Relaxed structures from a DFT study of interstitial Cu at the Sb core of the 90° Shockley partial in GaSb (F-43m)

They can include metastable forms and reference structures, such as a clean host or a free molecule. Learned potentials proposed many of the starting structures, and made any amorphous part.

The defect in the dipole's cell (CuGa288Sb288, charge -1), relaxed in r2SCAN:
577
Lattice="21.2393 -21.3152 0.0118 23.7565 21.3152 -0.032 0 0 17.3492" pbc="T T T"
Sb 22.124 -18.215 0.026
Ga 24.597 -17.318 0.021
Sb 24.485 -14.663 0.013
Sb 16.983 -14.637 0.018
Ga 19.491 -13.749 0.022
Ga 26.95 -13.733 0.004
Sb 11.88 -11.098 0.024
Sb 19.446 -11.087 0.014
Sb 26.905 -11.097 -0.002
Ga 21.954 -10.207 0.008
Sb 21.98 -7.547 0.006
Ga 31.875 -6.76 0.001
Ga 24.487 -6.658 -0.003
Ga 9.304 -6.623 0.022
Ga 16.982 -6.647 0.002
Sb 9.216 -3.959 0.026
Sb 17.103 -3.986 -0.005
Sb 24.6 -3.997 -0.007
Sb 39.146 -4.008 0.038
Ga 4.154 -3.107 0.026
Ga 19.653 -3.107 -0.002
Sb 20.009 -0.459 -0.002
Sb 41.335 -0.461 0.018
Ga 1.262 0.445 0.045
Ga 38.812 0.404 0.024
Sb 22.853 3.105 -0.008
Sb 15.52 3.237 -0.002
Ga 33.069 3.894 -0.009
Ga 25.38 4.006 -0.011
Ga 40.873 4.019 -0.01
Ga 17.997 4.062 -0.002
Sb 33.095 6.591 0.017
Sb 18.066 6.695 0
Sb 25.5 6.664 -0.006
Ga 28.024 7.541 -0.003
Ga 35.621 7.521 -0.018
Ga 20.548 7.577 -0.006
Sb 20.569 10.225 0.001
Sb 28.063 10.206 -0.001
Ga 15.606 11.065 0.017
Ga 23.06 11.11 -0.008
Ga 30.581 11.092 0.012
Sb 23.023 13.763 -0.007
Sb 30.557 13.762 0.001
Ga 18.021 14.651 0.011
Ga 25.516 14.653 -0.006
Sb 25.416 17.309 -0.009
Ga 20.374 18.196 0.009
Ga 34.323 -3.271 0.086
Sb 3.799 -0.451 0.108
Ga 8.61 0.427 0.083
Sb 15.569 13.701 0.053
Ga 14.949 0.679 0.342
Sb 34.876 -0.761 0.471
Ga 12.663 0.666 1.343
Sb 13.228 -3.862 2.006
Sb 11.882 3.156 2.025
Sb 30.627 -11.098 2.139
Ga 13.173 -6.551 2.098
Ga 15.856 -3.046 2.142
Sb 31.033 -0.54 2.099
Sb 23.723 -0.444 2.148
Ga 26.278 0.452 2.089
Sb 26.637 3.1 2.145
Ga 37.092 3.966 2.141
Ga 7.036 4.052 2.126
Ga 14.291 4.152 2.131
Ga 9.42 7.591 2.095
Sb 18.394 -18.217 2.187
Ga 20.878 -17.305 2.198
Sb 20.754 -14.65 2.187
Sb 28.194 -14.625 2.154
Ga 15.682 -13.79 2.193
Ga 23.245 -13.764 2.18
Sb 15.656 -11.103 2.179
Sb 23.196 -11.109 2.174
Ga 33.127 -10.278 2.154
Ga 10.62 -10.166 2.197
Ga 18.181 -10.207 2.186
Ga 25.684 -10.213 2.171
Sb 33.111 -7.656 2.154
Sb 25.7 -7.563 2.167
Sb 10.634 -7.468 2.185
Sb 18.211 -7.534 2.19
Ga 20.739 -6.658 2.178
Ga 28.193 -6.689 2.154
Sb 5.46 -3.972 2.205
Sb 20.86 -3.995 2.181
Sb 28.273 -4.037 2.153
Ga 30.765 -3.19 2.159
Ga 23.387 -3.094 2.162
Ga 37.903 -3.105 2.218
Ga 7.967 -3.023 2.238
Sb 16.412 -0.431 2.241
Sb 37.549 -0.435 2.188
Ga 18.902 0.449 2.197
Ga 42.562 0.447 2.172
Sb 4.602 3.096 2.179
Sb 19.148 3.105 2.168
Ga 21.644 4.007 2.163
Ga 29.211 3.957 2.152
Sb 29.295 6.634 2.157
Sb 36.887 6.622 2.173
Sb 21.761 6.663 2.162
Sb 14.354 6.762 2.164
Ga 31.84 7.495 2.201
Ga 16.847 7.572 2.169
Ga 24.261 7.562 2.162
Sb 16.852 10.205 2.179
Sb 24.303 10.221 2.164
Sb 31.868 10.192 2.178
Ga 19.324 11.11 2.167
Ga 26.809 11.114 2.165
Sb 19.281 13.759 2.167
Sb 26.788 13.776 2.167
Ga 21.765 14.636 2.162
Ga 29.296 14.679 2.172
Sb 21.66 17.282 2.154
Ga 24.129 18.189 2.157
Sb 23.82 20.849 2.163
Ga 35.577 -6.762 2.251
Sb 35.497 -4.133 2.289
Ga 5.102 0.454 2.262
Sb 34.203 2.942 2.254
Sb 7.691 -0.359 2.422
Ga 33.507 0.343 2.422
Cu 36.392 1.759 2.892
Sb 12.672 -0.381 3.872
Ga 12.08 -2.975 4.229
Ga 29.868 0.419 4.246
Ga 39.026 0.356 4.224
Ga 10.678 4.11 4.224
Sb 10.661 6.739 4.248
Sb 24.486 -14.661 4.349
Ga 26.963 -13.77 4.338
Sb 19.446 -11.108 4.348
Sb 26.907 -11.124 4.334
Ga 29.389 -10.252 4.314
Ga 14.393 -10.162 4.337
Ga 21.953 -10.221 4.343
Sb 21.982 -7.562 4.34
Sb 29.379 -7.622 4.321
Sb 14.408 -7.468 4.307
Ga 31.877 -6.841 4.321
Ga 24.483 -6.662 4.334
Sb 31.873 -4.228 4.313
Sb 24.596 -4.006 4.328
Sb 39.214 -4.007 4.345
Ga 19.615 -3.084 4.346
Ga 27.099 -3.115 4.321
Sb 27.374 -0.462 4.303
Sb 30.422 3.042 4.35
Sb 15.438 3.102 4.274
Sb 22.865 3.108 4.327
Sb 8.212 3.227 4.329
Ga 17.923 3.989 4.33
Ga 25.394 4.005 4.315
Ga 40.861 3.979 4.319
Sb 18.035 6.644 4.334
Sb 25.514 6.669 4.323
Ga 20.522 7.544 4.329
Ga 13.133 7.608 4.331
Ga 28.038 7.558 4.321
Sb 13.124 10.231 4.333
Sb 20.556 10.198 4.329
Sb 28.087 10.232 4.327
Ga 23.045 11.095 4.333
Ga 30.61 11.14 4.337
Sb 23.011 13.749 4.335
Sb 30.621 13.829 4.333
Ga 25.502 14.64 4.334
Ga 18.052 14.653 4.337
Sb 25.39 17.295 4.333
Ga 20.456 18.174 4.341
Sb 22.134 -18.211 4.366
Ga 24.608 -17.311 4.361
Sb 16.975 -14.67 4.36
Ga 19.485 -13.772 4.355
Sb 11.878 -11.106 4.361
Ga 16.955 -6.609 4.356
Ga 9.387 -6.501 4.363
Sb 17.042 -3.936 4.363
Sb 9.415 -3.791 4.366
Ga 4.119 -3.12 4.362
Sb 3.779 -0.46 4.365
Sb 41.528 -0.49 4.4
Sb 19.981 -0.438 4.419
Ga 15.156 0.43 4.39
Ga 1.27 0.451 4.351
Ga 22.528 0.457 4.351
Sb 38.336 3.01 4.384
Sb 33.09 6.566 4.394
Ga 35.616 7.509 4.366
Ga 15.62 11.063 4.352
Sb 15.603 13.693 4.378
Ga 34.288 -3.279 4.488
Ga 33.048 3.859 4.461
Ga 8.801 0.661 4.696
Sb 33.862 -0.676 4.93
Ga 11.082 0.653 5.698
Sb 31.211 -0.658 6.242
Sb 37.777 -0.471 6.409
Sb 11.825 3.142 6.372
Ga 9.433 7.577 6.438
Sb 18.384 -18.213 6.544
Ga 20.874 -17.308 6.537
Sb 20.752 -14.651 6.529
Sb 28.194 -14.614 6.522
Ga 23.245 -13.767 6.521
Ga 15.709 -13.746 6.522
Sb 15.676 -11.075 6.501
Sb 23.194 -11.11 6.515
Sb 30.635 -11.101 6.48
Ga 10.619 -10.168 6.529
Ga 18.196 -10.199 6.513
Ga 25.683 -10.217 6.5
Ga 33.122 -10.242 6.512
Sb 25.698 -7.568 6.502
Sb 33.115 -7.617 6.514
Sb 10.632 -7.472 6.529
Sb 18.226 -7.537 6.505
Ga 20.749 -6.659 6.506
Ga 28.192 -6.703 6.491
Ga 13.167 -6.555 6.497
Sb 28.257 -4.06 6.492
Sb 5.433 -4.006 6.521
Sb 20.869 -4.001 6.499
Sb 13.215 -3.863 6.485
Ga 30.746 -3.246 6.458
Ga 7.926 -3.052 6.515
Ga 23.393 -3.101 6.497
Ga 37.98 -3.134 6.516
Sb 23.734 -0.452 6.509
Ga 26.237 0.475 6.482
Sb 4.601 3.11 6.522
Sb 19.124 3.095 6.502
Sb 26.609 3.117 6.496
Ga 14.309 4.008 6.46
Ga 21.634 3.994 6.492
Ga 29.162 3.998 6.486
Ga 37.043 3.997 6.534
Ga 7.047 4.065 6.526
Sb 14.334 6.658 6.478
Sb 21.754 6.656 6.497
Sb 29.278 6.663 6.498
Sb 36.954 6.662 6.519
Ga 16.817 7.538 6.501
Ga 24.259 7.547 6.493
Ga 31.818 7.534 6.529
Sb 16.841 10.18 6.517
Sb 24.299 10.207 6.499
Sb 31.859 10.217 6.512
Ga 19.321 11.082 6.496
Ga 26.805 11.093 6.498
Sb 19.293 13.73 6.492
Sb 26.776 13.755 6.5
Ga 21.772 14.63 6.514
Ga 29.281 14.65 6.497
Sb 21.675 17.279 6.519
Ga 24.144 18.198 6.515
Sb 23.925 20.868 6.547
Ga 35.602 -6.779 6.557
Sb 35.58 -4.151 6.598
Ga 15.807 -3.004 6.555
Sb 7.349 -0.435 6.619
Ga 4.87 0.448 6.576
Ga 18.671 0.454 6.579
Ga 42.664 0.469 6.554
Sb 34.532 3.042 6.609
Sb 16.069 -0.345 6.738
Ga 35.317 0.472 6.819
Sb 11.079 -0.412 8.206
Ga 30.113 0.438 8.496
Ga 29.415 -10.206 8.648
Sb 14.442 -7.518 8.643
Ga 11.712 -3.005 8.556
Sb 27.527 -0.456 8.579
Ga 38.911 0.417 8.591
Sb 30.469 3.081 8.619
Ga 10.691 4.088 8.559
Sb 10.652 6.714 8.605
Ga 13.135 7.559 8.643
Sb 13.127 10.185 8.648
Sb 22.137 -18.21 8.712
Ga 24.608 -17.308 8.701
Sb 24.497 -14.652 8.69
Sb 16.978 -14.642 8.697
Ga 19.487 -13.753 8.697
Ga 26.962 -13.717 8.679
Sb 11.878 -11.094 8.701
Sb 19.445 -11.09 8.689
Sb 26.924 -11.076 8.672
Ga 14.404 -10.196 8.673
Ga 21.954 -10.207 8.683
Sb 29.429 -7.562 8.659
Sb 21.981 -7.547 8.681
Ga 24.488 -6.656 8.672
Ga 31.922 -6.697 8.675
Ga 9.302 -6.62 8.698
Ga 16.98 -6.647 8.677
Sb 39.207 -4.089 8.663
Sb 9.214 -3.957 8.701
Sb 17.099 -3.985 8.669
Sb 24.602 -3.996 8.669
Sb 31.97 -4.049 8.662
Ga 4.159 -3.111 8.713
Ga 19.647 -3.106 8.672
Ga 27.111 -3.097 8.653
Sb 20.004 -0.458 8.673
Sb 41.409 -0.467 8.673
Ga 22.515 0.461 8.655
Sb 8.275 3.105 8.664
Sb 22.848 3.11 8.668
Sb 38.355 3.055 8.686
Sb 15.52 3.236 8.671
Ga 33.077 3.898 8.714
Ga 25.374 4.01 8.664
Ga 40.85 4.012 8.681
Ga 17.996 4.062 8.67
Sb 33.097 6.595 8.684
Sb 18.066 6.695 8.671
Sb 25.497 6.667 8.669
Ga 28.021 7.543 8.672
Ga 35.624 7.526 8.677
Ga 20.548 7.578 8.667
Sb 20.569 10.226 8.673
Sb 28.061 10.208 8.674
Ga 15.61 11.055 8.686
Ga 23.062 11.105 8.673
Ga 30.579 11.094 8.684
Sb 15.584 13.689 8.719
Sb 23.028 13.756 8.682
Sb 30.555 13.764 8.675
Ga 18.054 14.588 8.662
Ga 25.519 14.65 8.676
Sb 25.42 17.305 8.681
Ga 20.409 18.181 8.676
Ga 34.474 -3.255 8.812
Sb 3.832 -0.451 8.816
Ga 8.609 0.427 8.761
Ga 1.312 0.455 8.78
Ga 14.949 0.678 9.016
Sb 35.012 -0.674 9.269
Ga 12.663 0.664 10.017
Sb 37.603 -0.645 10.627
Sb 13.228 -3.861 10.681
Sb 31.08 -0.494 10.746
Sb 11.882 3.154 10.699
Sb 28.196 -14.623 10.83
Sb 23.202 -11.102 10.847
Sb 30.628 -11.099 10.813
Ga 33.128 -10.285 10.824
Ga 25.691 -10.204 10.844
Sb 33.113 -7.661 10.824
Sb 25.712 -7.552 10.838
Ga 28.207 -6.672 10.824
Ga 13.173 -6.549 10.773
Sb 28.298 -4.016 10.818
Ga 38.001 -3.257 10.849
Ga 30.795 -3.153 10.831
Ga 23.38 -3.093 10.832
Ga 15.855 -3.044 10.817
Sb 23.719 -0.443 10.821
Ga 26.272 0.457 10.759
Sb 19.146 3.108 10.843
Sb 26.633 3.104 10.817
Ga 36.932 3.852 10.836
Ga 21.64 4.011 10.84
Ga 29.209 3.956 10.822
Ga 7.041 4.054 10.803
Ga 14.291 4.149 10.805
Sb 29.295 6.634 10.83
Sb 36.884 6.565 10.834
Sb 21.757 6.669 10.84
Sb 14.355 6.758 10.837
Ga 9.421 7.59 10.769
Ga 16.848 7.567 10.842
Ga 24.26 7.562 10.84
Sb 24.302 10.219 10.846
Sb 31.867 10.198 10.849
Ga 19.327 11.101 10.846
Ga 26.808 11.112 10.843
Sb 26.789 13.774 10.848
Ga 21.761 14.638 10.846
Sb 21.65 17.29 10.848
Ga 24.122 18.191 10.843
Sb 18.395 -18.2 10.87
Ga 20.883 -17.297 10.874
Sb 20.756 -14.644 10.862
Ga 15.656 -13.799 10.863
Ga 23.249 -13.758 10.854
Sb 15.65 -11.11 10.851
Ga 10.62 -10.16 10.871
Ga 18.174 -10.21 10.859
Sb 10.634 -7.464 10.86
Sb 18.208 -7.536 10.863
Ga 35.589 -6.814 10.927
Ga 20.735 -6.659 10.85
Sb 5.463 -3.975 10.888
Sb 20.855 -3.995 10.853
Ga 7.969 -3.024 10.918
Sb 16.412 -0.43 10.917
Ga 18.901 0.452 10.873
Ga 42.519 0.461 10.864
Sb 34.282 2.999 10.931
Sb 4.609 3.096 10.858
Ga 31.839 7.503 10.865
Sb 16.854 10.198 10.852
Sb 19.283 13.747 10.852
Ga 29.298 14.676 10.851
Sb 23.789 20.851 10.863
Sb 35.559 -4.189 11.002
Ga 5.122 0.456 10.961
Sb 7.705 -0.359 11.108
Ga 33.545 0.42 11.164
Sb 12.674 -0.38 12.548
Ga 12.082 -2.975 12.905
Ga 29.886 0.421 12.908
Ga 38.642 0.435 12.949
Ga 10.679 4.106 12.899
Sb 10.66 6.734 12.922
Sb 22.138 -18.21 13.038
Ga 24.612 -17.309 13.035
Sb 16.971 -14.657 13.026
Sb 24.484 -14.66 13.023
Ga 19.483 -13.765 13.026
Ga 26.961 -13.77 13.012
Sb 11.88 -11.106 13.03
Sb 19.446 -11.103 13.02
Sb 26.906 -11.125 13.007
Ga 29.387 -10.255 12.988
Ga 14.392 -10.16 13.008
Ga 21.954 -10.218 13.015
Sb 21.983 -7.559 13.01
Sb 29.375 -7.624 12.992
Sb 14.409 -7.466 12.981
Ga 31.875 -6.851 12.991
Ga 24.484 -6.659 13.003
Ga 16.955 -6.608 13.029
Ga 9.389 -6.502 13.039
Sb 31.871 -4.236 12.976
Sb 24.595 -4.003 12.993
Sb 17.042 -3.935 13.038
Sb 9.419 -3.793 13.043
Ga 4.115 -3.12 13.041
Ga 19.615 -3.083 13.02
Ga 27.097 -3.109 12.978
Sb 3.763 -0.461 13.045
Sb 27.384 -0.456 12.963
Sb 41.227 -0.464 12.968
Ga 1.248 0.449 13.038
Ga 22.53 0.457 13.026
Sb 30.434 3.048 13.016
Sb 15.438 3.103 12.95
Sb 22.864 3.108 13.002
Sb 38.319 3.088 12.991
Sb 8.214 3.224 13.005
Ga 17.923 3.99 13.006
Ga 25.393 4.003 12.991
Ga 40.842 3.997 12.992
Sb 18.035 6.645 13.011
Sb 25.515 6.667 12.999
Ga 20.52 7.549 13.01
Ga 35.625 7.51 13.006
Ga 13.131 7.601 13.004
Ga 28.04 7.555 12.996
Sb 13.119 10.221 13.005
Sb 20.551 10.204 13.017
Sb 28.089 10.228 13.003
Ga 15.619 11.037 13.029
Ga 23.042 11.097 13.013
Ga 30.612 11.137 13.011
Sb 23.005 13.753 13.018
Sb 30.624 13.825 13.01
Ga 18.042 14.619 13.029
Ga 25.497 14.641 13.012
Sb 25.384 17.296 13.014
Ga 20.394 18.198 13.011
Sb 39.189 -4.049 13.063
Sb 19.982 -0.437 13.094
Ga 15.157 0.43 13.066
Ga 33.051 3.899 13.101
Sb 33.088 6.593 13.062
Sb 15.597 13.66 13.064
Ga 34.288 -3.299 13.158
Ga 8.813 0.661 13.378
Sb 33.794 -0.701 13.586
Ga 11.09 0.655 14.378
Sb 31.178 -0.689 14.921
Sb 11.828 3.145 15.049
Ga 30.715 -3.282 15.119
Ga 14.311 4.011 15.136
Ga 9.43 7.57 15.111
Sb 18.374 -18.209 15.194
Ga 20.868 -17.313 15.201
Sb 20.742 -14.656 15.2
Sb 28.19 -14.618 15.196
Ga 23.237 -13.772 15.194
Ga 15.707 -13.745 15.192
Sb 15.675 -11.074 15.173
Sb 23.187 -11.116 15.187
Sb 30.628 -11.111 15.153
Ga 33.115 -10.255 15.183
Ga 10.622 -10.171 15.199
Ga 18.196 -10.198 15.186
Ga 25.676 -10.224 15.173
Sb 25.688 -7.575 15.173
Sb 33.098 -7.635 15.188
Sb 10.635 -7.475 15.203
Sb 18.227 -7.536 15.179
Ga 35.584 -6.799 15.23
Ga 20.751 -6.658 15.178
Ga 28.18 -6.715 15.163
Ga 13.169 -6.555 15.172
Sb 28.228 -4.071 15.153
Sb 5.436 -4.009 15.194
Sb 20.872 -4 15.171
Sb 13.218 -3.864 15.161
Ga 7.928 -3.053 15.188
Ga 23.398 -3.101 15.167
Ga 37.918 -3.127 15.209
Ga 15.809 -3.004 15.231
Sb 23.743 -0.453 15.18
Sb 37.603 -0.47 15.181
Ga 4.874 0.448 15.242
Ga 42.47 0.444 15.163
Ga 26.251 0.47 15.152
Sb 4.602 3.109 15.195
Sb 19.124 3.095 15.179
Sb 26.615 3.114 15.168
Sb 34.516 3.06 15.247
Ga 21.634 3.992 15.168
Ga 29.168 3.993 15.155
Ga 37.037 3.993 15.183
Ga 7.047 4.063 15.2
Sb 14.333 6.66 15.155
Sb 21.755 6.654 15.174
Sb 29.281 6.659 15.173
Sb 36.951 6.66 15.172
Ga 16.818 7.537 15.18
Ga 24.26 7.545 15.168
Ga 31.819 7.535 15.205
Sb 16.839 10.178 15.201
Sb 24.3 10.204 15.174
Sb 31.86 10.217 15.189
Ga 19.314 11.094 15.187
Ga 26.806 11.092 15.172
Sb 19.274 13.747 15.201
Sb 26.777 13.753 15.173
Ga 29.282 14.647 15.171
Ga 21.75 14.651 15.184
Sb 21.639 17.308 15.189
Ga 24.117 18.204 15.183
Sb 23.792 20.865 15.174
Sb 35.535 -4.179 15.284
Sb 7.351 -0.437 15.291
Ga 18.673 0.454 15.255
Sb 16.07 -0.344 15.414
Ga 35.101 0.464 15.529
Sb 11.081 -0.413 16.882
Ga 11.713 -3.006 17.231
Ga 30.121 0.426 17.187
Ga 10.691 4.09 17.235
Ga 14.406 -10.198 17.347
Ga 29.393 -10.237 17.321
Sb 29.39 -7.602 17.333
Sb 14.444 -7.519 17.318
Sb 31.871 -4.135 17.326
Ga 27.111 -3.103 17.329
Sb 27.533 -0.462 17.256
Ga 22.523 0.457 17.328
Sb 8.275 3.106 17.338
Sb 30.464 3.073 17.296
Sb 38.382 3.073 17.317
Sb 10.651 6.716 17.28
Ga 13.134 7.563 17.318
Sb 13.124 10.19 17.325
